Simulation summary

| Compound | Symmetry | System | Theory | Result |
|---|---|---|---|---|
| Sn3GeSi2N8 | Pm | +1% biaxial strain in the (100) plane | PBE | strain energy 1.608 meV/atom; average in-plane normal stress (+ tensile, − compressive) 1.983 GPa |
| trigonal S2 Se1 Zn3 | P3m1, no. 156 | -1.2% biaxial strain in the (11-20) plane | PET-MAD-S 1.6 (machine-learned potential) | strain energy 2.391 meV/atom; average in-plane normal stress (+ tensile, − compressive) -1.607 GPa |
| In2AlSb3 | P3m1 | +2% uniaxial strain along [11-20], other dimensions held | LAK | strain energy 3.392 meV/atom; applied uniaxial stress (σ > 0 for tension) 1.575 GPa |
| MgZnSe2 | P3m1 | +1.5% uniaxial strain along [0001] | PBEsol+D3 | strain energy 1.274 meV/atom; applied uniaxial stress (σ > 0 for tension) 1.130 GPa |
| Heusler FeCo₂In | - | -1% uniaxial strain along [111] | PET-OMat-S (machine-learned potential) | strain energy 0.981 meV/atom; applied uniaxial stress (σ > 0 for tension) -2.402 GPa |
| CdZn3Te4 | Amm2 | +0.8% uniaxial strain along [001] | PBE | strain energy 0.194 meV/atom; applied uniaxial stress (σ > 0 for tension) 0.284 GPa |
| rhombohedral As1 Ga1 In1 Sb1 | R3m, no. 160 | +0.5% biaxial strain in the (0001) plane | PBE | strain energy 0.441 meV/atom; average in-plane normal stress (+ tensile, − compressive) 0.517 GPa |
| Sc6AlInN8 | P2/m | +1% uniaxial strain along [010] | PET-OMAD-S (machine-learned potential) | strain energy 1.190 meV/atom; applied uniaxial stress (σ > 0 for tension) 3.451 GPa |